Q: What does RPBE give for In at the Σ9 (114)[1-10] symmetric tilt grain boundary in fcc Cu (one solute atom per 1.08 nm²) (remark: the same calculation in r2SCAN missed its lab check)?
A: The segregation energy from a substitutional site in bulk Cu (negative if bound) (most stable site) is -0.52 eV.